Simulation summary

## BiGaO3 (Pcca)
r2SCAN meta-GGA results
atomic volume: 13.9 Å³ per atom